Calculated properties

monolayer Ga$_2$SeTe$_2$ in the α-In$_2$Se$_3$ structure with atomic sequence Te–Ga–Se–Ga–Te from bottom to top, octahedral-metal form with centred middle anion (AbCaB), at the polar phase's lattice by r2SCAN+rVV10 (remark: not checked against measurements; the gap closes away from the polar form, so it's sensitive to the k-mesh; the polar form has no barrier to reversal) → total energy referenced to the polar state 706.44 meV per 5-atom cell